First-principles data

CoCaSr2S6 [P21/c, No. 14]
functional: DFT (PBEsol)
remark: without LO-TO splitting
highest Γ-point phonon frequency: 390 cm-1

WNb2ReSe8 [P-6m2, No. 187]
functional: GFN1-xTB (tight binding)
remark: without LO-TO splitting
highest Γ-point phonon frequency: 296 cm-1

CaAsO3 [R-3, No. 148]
functional: DFT (PBEsol)
remark: without LO-TO splitting
highest Γ-point phonon frequency: 633 cm-1

SnCdTlKS4 [I222, No. 23]
functional: PET-OMat-S (machine-learned potential)
remark: without LO-TO splitting
highest Γ-point phonon frequency: 334 cm-1